Computed values

crystal & space group & case & method & remark & calculated band-gap energy [eV] \\
\hline
Co$_{4}$TaSc$_{3}$ & P4/mmm & - & r2SCAN & - & 0.00 \\
2H-copper aluminum dioxide & P6$_{3}$/mmc & +1.6% uniaxial strain along [11-20] & r²SCAN+D3(BJ) & - & 2.23 \\
ScSbIn$_{2}$O$_{6}$ & R3 & - & revTPSS & - & 1.42 \\
Mg$_{3}$BeS$_{2}$Se$_{2}$ & R3m & -0.75% biaxial strain in the (10-10) plane & M05 & - & 4.88 \\
tetragonal potassium metaniobate & - & - & GLLB-SC & - & 3.76 \\
La2SnBr2 & R-3m & +2% biaxial strain in the (0001) plane, other dimensions held & HSE12 & - & 0.87 \\
Al$_{6}$N$_{5}$As & R3 & -1% biaxial strain in the (0001) plane & HSE06 & - & 3.37 \\
Sr2VInAl2S8 & P-42m & - & B1WC & - & 2.23 \\
CdHgZn3Se5 & Imm2 & - & AM05 & - & 0.39 \\
MnV$_{3}$O$_{8}$ & Cm & - & HSE06 & doubtful & 1.14 \\
MnCaSb$_{2}$ & P4/nmm & - & PBEsol+DMFT & - & 0.00 \\
ordered Zr$_{0.75}$Ti$_{0.25}$Se$_{2}$ & Cmmm & +3% uniaxial strain along [010] & sX-LDA & - & 0.27 \\
La$_{2}$ZnC$_{2}$ & I4/mmm & - & HSE06 & - & 0.00 \\
Sb2InSn & P4/mmm & -1% biaxial strain in the (001) plane & optB88-vdW & - & 0.00 \\
Ga$_{4}$NiCo$_{2}$Y & R$\bar{3}$m & - & OFR2 & - & 0.00 \\
Zn$_{2}$CuPdCa$_{4}$ & P$\bar{6}$m2 & - & rVV10 & - & 0.00 \\